At the GGA-PBEsol level, MgPbSn4Se6 (space group P2/m) (+3.6% shear strain between [001] and [010]) shows an energy relative to the unstrained structure of 4.489 meV per atom and a shear stress σs of 1.545 GPa.

At the r²SCAN level, Al3NAs2 (space group I-4m2) (+0.75% uniaxial strain along [110]) shows an energy relative to the unstrained structure of 0.396 meV per atom and a uniaxial stress (tension positive) of 0.970 GPa.

At the MACE-MPA-0 (machine-learned potential) level, Pd2CuSn4 (space group R-3m) (+1.6% biaxial strain in the (10-10) plane) shows an energy relative to the unstrained structure of 2.395 meV per atom and an average of the two in-plane principal stresses (tension taken as positive) of 1.132 GPa.

At the optPBE-vdW level, orthorhombic InSc2YN4 (space group Pmm2) (+2% biaxial strain in (010), no Poisson relaxation) shows an energy relative to the unstrained structure of 11.96 meV per atom and an average of the two in-plane principal stresses (tension taken as positive) of 7.214 GPa.

According to GGA-PBEsol, RbSiH2 (space group C2) (-1% biaxial strain in the (100) plane) has an energy relative to the unstrained structure of 0.280 meV per atom and an average of the two in-plane principal stresses (tension taken as positive) of -0.197 GPa.

According to MACE-MPA-0 (machine-learned potential), Rb2SeCl4IBr (space group I4mm) (+0.75% shear strain between [100] and [001]) (remark: doubtful: the cells may differ in a second way, such as a distortion that only some of them made, so their differences needn't come from the stated change) has an energy relative to the unstrained structure of -2.342 meV per atom and a shear stress σs of -0.026 GPa.

According to GGA-PBEsol, TiSnO4 (space group I-4m2) (+4.5% biaxial strain in the (001) plane, other dimensions held) has an energy relative to the unstrained structure of 54.84 meV per atom and an average of the two in-plane principal stresses (tension taken as positive) of 13.85 GPa.

At the r²SCAN level, InAl3Sb4 (space group Pmm2) (+1.6% uniaxial strain along [100], other dimensions held) shows an energy relative to the unstrained structure of 2.347 meV per atom and a uniaxial stress (tension positive) of 1.506 GPa.

At the r²SCAN level, orthorhombic In6PSb5 (space group C222) (+6.75% shear, axes [100] and [010]) shows an energy relative to the unstrained structure of 14.67 meV per atom and a shear stress σs of 2.090 GPa.

According to SOGGA, trigonal Hg4Cd2STe5 (space group P3m1) (under uniaxial strain of +1% in the [1-100] direction) has an energy relative to the unstrained structure of 0.267 meV per atom and a uniaxial stress (tension positive) of 0.327 GPa.

At the LDA level, tetragonal RbCsGeCl4 (space group I4mm) (under uniaxial strain of +2% in the [110] direction) shows an energy relative to the unstrained structure of 0.823 meV per atom and a uniaxial stress (tension positive) of 0.471 GPa.

According to CHGNet 0.3.0 (machine-learned potential), InAl3N4 (space group R3m) (+3.6% biaxial strain in the (0001) plane) has an energy relative to the unstrained structure of 26.06 meV per atom and an average of the two in-plane principal stresses (tension taken as positive) of 9.301 GPa.

At the r²SCAN level, scheelite-type VLuO4 (space group I41/a) (-1.2% equibiaxial strain in (110)) shows an energy relative to the unstrained structure of 2.469 meV per atom and an average of the two in-plane principal stresses (tension taken as positive) of -2.887 GPa.

According to r²SCAN, tetragonal Li4Rb2KCsTe4 (space group I4mm) (+1.5% equibiaxial strain in (001)) has an energy relative to the unstrained structure of 1.520 meV per atom and an average of the two in-plane principal stresses (tension taken as positive) of 0.489 GPa.

According to GGA-PBEsol, MgZn4O5 (space group I4/mmm) (-0.75% biaxial strain in the (100) plane) has an energy relative to the unstrained structure of 1.200 meV per atom and an average of the two in-plane principal stresses (tension taken as positive) of -2.427 GPa.

At the MACE-MPA-0 (machine-learned potential) level, orthorhombic Al2BaO4 (space group Ama2) (+2% equibiaxial strain in (001)) shows an energy relative to the unstrained structure of 6.640 meV per atom and an average of the two in-plane principal stresses (tension taken as positive) of 3.338 GPa.

At the r²SCAN level, rhombohedral BiTlAg2Cl6 (space group R3) (+2% equibiaxial strain in (0001)) shows an energy relative to the unstrained structure of 1.882 meV per atom and an average of the two in-plane principal stresses (tension taken as positive) of 0.536 GPa.

According to GGA-PBEsol, Ag10PtAu (space group Fmmm) (+3% biaxial strain in the (100) plane) (remark: doubtful) has an energy relative to the unstrained structure of 17.35 meV per atom.

According to GFN1-xTB (tight binding), rhombohedral ordered Si0.5Sn0.5 (space group R-3m) (+1% [0001] uniaxial strain, lateral dimensions fixed) has an energy relative to the unstrained structure of 0.892 meV per atom and a uniaxial stress (tension positive) of 1.063 GPa.

According to PET-OMat-S (machine-learned potential), tetragonal AlB2P2As (space group I-4m2) (+3% equibiaxial strain in (100)) has an energy relative to the unstrained structure of 22.99 meV per atom and an average of the two in-plane principal stresses (tension taken as positive) of 7.781 GPa.

According to rVV10, monoclinic In4TeSe2S (space group Cm) (-1.5% equibiaxial strain in (100)) has an energy relative to the unstrained structure of 2.978 meV per atom and an average of the two in-plane principal stresses (tension taken as positive) of -1.034 GPa.

According to r²SCAN, orthorhombic SrO2 (space group Cmcm) (-3% [100] uniaxial strain, lateral dimensions fixed) has an energy relative to the unstrained structure of 3.152 meV per atom and a uniaxial stress (tension positive) of -1.964 GPa.

According to GGA-PBEsol, InSb-I (under uniaxial strain of -1% in the [110] direction) has an energy relative to the unstrained structure of 0.539 meV per atom and a uniaxial stress (tension positive) of -0.536 GPa.

At the r²SCAN level, tetragonal CdGeN2 (space group I-42d) (+0.8% equibiaxial strain in (001)) shows an energy relative to the unstrained structure of 0.790 meV per atom and an average of the two in-plane principal stresses (tension taken as positive) of 1.272 GPa.